- hexagonal Cr$_2$SeCl$_2$ (space group #194): HSE06 calculated E$_{gap}$ 0.00 eV